## gaseous AlH, name: aluminium monohydride
ωB97X-D3(BJ) results
Hirshfeld charge on Al: 0.22 e
Hirshfeld charge on H: -0.22 e

## cubic Si (Fd-3m), Si PKA, 144-atom simulation box at 0 K, 4 bonded Si neighbours, knock-on along [-1 -0.52 -0.09] at 43° to the direction towards one of them, Si atom 3.7 Å forward along the recoil axis and 1.2 Å off it
r2SCAN molecular dynamics results
greatest distance of the primary recoil atom from its original site for an initial kinetic energy of 20.6 eV: 3.14 Å
greatest distance of the primary recoil atom from its original site for an initial kinetic energy of 24.8 eV: 3.22 Å
greatest distance of the primary recoil atom from its original site for an initial kinetic energy of 29.7 eV: 4.29 Å
greatest distance of the primary recoil atom from its original site for an initial kinetic energy of 32.6 eV: 4.49 Å
greatest distance of the primary recoil atom from its original site for an initial kinetic energy of 35.7 eV: 4.76 Å

## bixbyite In2O3 (Ia-3), substitutional Te impurity at the O site, charge +2, atom: In with 4 O at 2.05 to 2.17 Å and 1 Te at 2.60 Å, 2.6 Å from the defect
PBEsol ΔSCF on r2SCAN geometries results
remark: such values missed their lab check, which had only other elements
In 3d XPS chemical shift vs. the equivalent site in the defect-free crystal: 0.96 eV
In 3d core-level binding energy shift relative to the average over In sites in the perfect crystal: 0.97 eV

## B-Ta2O5 (C2/c), interstitial Au
HSE06 results
remark: a lower state may be missing; spin-orbit coupling matters here, and is left out; less sure for a partly filled d or f shell; an unsure finite-size correction; the host's gap is unsure; this method missed its lab check
(3+/5+) thermodynamic transition level above the valence band edge: 1.18 eV
(3+/5+) thermodynamic transition level below the conduction band edge: 3.58 eV

## a free-standing (-111) film of 5 cation layers cut from monoclinic (P21/c) HfO2, with 1 HF taken up on each face per 44 Å² cell
r2SCAN+rVV10 results
remark: not checked against measurements; sensitive to the arrangement of H
magnitude of the vacuum-level offset between the two faces: 0.72 eV
ionisation potential shift relative to the clean slab (measured from the bulk valence band maximum, averaged over the two faces): -0.05 eV

## amorphous InGaZnO4 generated with a cooling rate of 3 K/ps, In atom (with a share of the trapped electrons; neighbours O at 2.12, 2.19, 2.20, 2.28 and 2.28 Å; nearest metal In at 2.96 Å; 2.07 Å from the defect) at an O vacancy holding one H (charge -1; as H on metal; the missing O was bonded to 3 In; nearest metals In at 1.6 Å, In at 2.1 Å, In at 2.2 Å, Ga at 2.9 Å and Ga at 3.5 Å)
LAK ΔSCF on r2SCAN geometries results
remark: not checked against measurements; a learned potential made the glass; metals trap two of the electrons, and in HSE06 such forms are almost never as stable as charge +1; without the cell's charged background, about 0.2 eV higher per unit of positive charge
indium 3d core-level binding energy minus its mean value in the film without defects: -0.60 eV

## B-doped 4H-SiC (P6₃mc, 1.3×10²¹ cm⁻³, 2.78% of Si sites substituted), neutral dopant in a periodic supercell, hexagonal site with 4 C neighbors, undoped r2SCAN lattice parameters, 3m site symmetry, without SOC
HSE06 on r2SCAN geometries results
remark: not checked against measurements; another form is close in energy, and other methods may prefer it
conduction band edge shift ΔE_c on doping (lowest split level): 0.093 eV
spectral weight carried by the lowest level arising from the conduction-band-edge splitting: 87 %
ΔE of the second-lowest split CBM level (doped minus undoped): 0.276 eV
Bloch spectral weight of the next-to-lowest level of the split CB edge: 12 %

## monoclinic ZrO2, Zr vacancy, total spin moment of 0 μB in the 0 charge state and 1 μB in the -1 charge state
r2SCAN results
remark: a lower electronic state was found; one vibration describes it poorly; from an extrapolated curve; such barriers missed their lab check, and real ones can be far lower
classical barrier for electron capture at charge state 0 (configuration-coordinate diagram): 0.04 eV

## gas-phase reaction [Mg(Me-amd)2]2 → 2 Mg(Me-amd)2, Me-amd: N,N'-dimethylacetamidinato
ωB97M(2)//PBE0-D3(BJ) results
remark: not checked against measurements
ΔH_298K of dissociation: 130.8 kJ mol⁻¹

## polar orthorhombic (Pca21) ZrO2 with Ta on 12.5% of the cation sites and compensating vacancies on 3.12% of the cation sites, stress-free, one quasi-random Zr27Ta4O64 cell
r2SCAN+rVV10 results
density ρ: 6.528 g/cm³
effective polar optical phonon frequency: 299 cm⁻¹

## one lead atom on free-standing monolayer 1H-WSe2 with one tungsten vacancy
RPBE on r2SCAN+rVV10 geometries results
remark: the same calculation in r2SCAN+rVV10 missed its lab check
−ΔE_ads at the most stable site, relative to the free atom: 2.03 eV
energy of the transition state for crossing the sheet, with the free atom as zero: -0.76 eV
most favorable site energy, adatom on the perfect sheet as reference: -1.61 eV
energy of the penetration transition state referenced to the adatom on the pristine sheet: -0.34 eV

## 2H-MoS2 (P63/mmc), Ni on Mo's site
r2SCAN+rVV10 with HSE06 band edges results
remark: less sure for a partly filled d or f shell; a charge may not be stable; this method missed its lab check
(0/+) thermodynamic transition level above the valence band edge: 0.06 eV
(0/+) thermodynamic transition level below the conduction band edge: 1.42 eV

## gas-phase dissociative ionization e⁻ + GaMe(NH2) → GaMe + NH2⁺ + 2 e⁻
PBE0-D3(BJ)//ωB97X-D3(BJ) results
remark: not checked against measurements
thermodynamic threshold energy at 0 K: 13.21 eV

## gas-phase reaction Pt(CO)3(PEt3) → Pt(CO)2(PEt3) + CO
CCSD(T)//PBE0-D3(BJ) results
remark: not checked against measurements
ΔH_diss(298 K) of the bond: 58.6 kJ mol⁻¹

## 3C-SiC (F-43m), Pt on Si's site, charge +2, no free-carrier scattering, 1e20 defects/cm³
r2SCAN + T-matrix and Boltzmann transport results
remark: this method missed its lab check on dopants that give free carriers
lattice thermal conductivity at 300 K with defect scattering from the mass difference only: 174 W m-1 K-1

## gaseous Ir(C5Me5)(cod), name: (1,5-cyclooctadiene)(pentamethylcyclopentadienyl)iridium
ωB97X-D3(BJ) results
Hirshfeld charge on Ir: 0.19 e
Hirshfeld charge on the pentamethylcyclopentadienyl ligand: 0.05 e
Hirshfeld charge on the 1,5-cyclooctadiene ligand: -0.24 e

## the gas-phase dissociative electron attachment e⁻ + SeF2 → SeF + F⁻
ωB97M-V//ωB97X-D3(BJ) results
remark: not checked against measurements
thermodynamic threshold energy at 0 K: 0.20 eV

## interstitial hydrogen near the interfaces of SiO2 on the polar basal faces of 4H-SiC, 0.3 Å into the amorphous SiO2 from interface 2, the C face, (000-1), of 4H-SiC against SiO2, bonded to 1 C + 1 Si at charge +1, bonded to 1 Si at charge -1
HISS results
remark: one site in one model; the same calculation in HSE06 missed its lab check
ε(+1/0) − E_VBM, 4H-SiC: 1.84 eV

## bare Ru(0001) surface versus a methylated amorphous SiO2 surface used to model SiOCH, with 2.8 Si-CH3 and 1.4 OH per nm², initial uptake of (ethylcyclopentadienyl)(pyrrolyl)ruthenium after the inhibitor (dimethylamino)trimethylsilane (100 Pa; a layer with a one-molecule gap in each cell wherever it stays, which leaves SiOCH with none), 10 Pa precursor partial pressure
transition-state theory on rev-vdW-DF2//r2SCAN+rVV10 (no better than guessing on published processes) results
remark: this method missed its lab check on sticking probabilities; first steps on ideal surfaces, not a film's selectivity; one patch of a glass that a learned potential made; the slab may have a lower form; this approach missed its lab check on selectivity; uptake on Ru(0001) may be too high
log10(R_Ru(0001)/R_SiOCH) for uptake at 150 °C: 12.8
log10(R_Ru(0001)/R_SiOCH) for uptake at 250 °C: 10.5

## near-interface Ge dangling bond with three O back-bonds at GeO2/Ge(001), 3.7 Å into the amorphous GeO2 from interface 2, total charge 0, reaction: Ge• + NH3 → Ge-NH2 + H
RPBE results
remark: one path at one site in one model; the bonds that change differ from those named; an end point may not be fully relaxed; the end is hardly a minimum; the products have a lower arrangement; not checked against measurements
FS energy referenced to the separated reactants, neutral dangling bond and gas-phase NH3: 2.27 eV

## cubic HfN (Fm-3m), Si_i migration
optB86b-vdW on r2SCAN geometries results
remark: not checked against measurements
migration energy for three-dimensional diffusion: 3.11 eV
solution energy at the highest saddle point, relative to bulk Si: 10.50 eV
energy of the true interstitial relative to the lowest-energy configuration, in which it occupies a host site: 3.03 eV
activation energy for migration as a true interstitial, with no stop on a host atom's site: 0.60 eV

## the aqueous cleavage of the Si-C bond of SiF3-CH3 (a cluster model of a low-k organosilicate) by F⁻, 2 further explicit waters, etchant at 1 mol/L, associative path
ωB97M-V/SMD//B3LYP-D4 results
remark: this method missed its lab check; no saddle was found, so a constrained structure stands in for it; in ωB97M-V/SMD it lies below a neighboring minimum, so is no barrier from that side
activation free energy from the separated reactants to the first transition state (Si–F bond formation) at 25 °C: 30.6 kJ mol⁻¹

## hexagonal Ru (P63/mmc), Ru-site Si at the energy barrier top for 1/3[1-100] shear on (0001)
r2SCAN results
remark: not checked against measurements; the reference site may not be converged
segregation energy at the site closest to the fault plane (negative = bound): -0.502 eV
change in fault energy per 1% of sites, estimated for a dilute random solid solution: -19.8 mJ/m²

## the reaction HCl* → Cl* + H* on Rh(111) precovered with 6.0 N per nm², 1.01 nm² cell
harmonic transition-state theory on RPBE//rev-vdW-DF2 results
remark: the layer has a lower arrangement that the search missed; the layer rearranges into a lower form than its reference
base-10 logarithm of the forward reaction rate constant in s⁻¹ at 200 °C: 13.0
base-10 logarithm of the forward reaction rate constant in s⁻¹ at 300 °C: 13.1
base-10 logarithm of the forward reaction rate constant in s⁻¹ at 400 °C: 13.1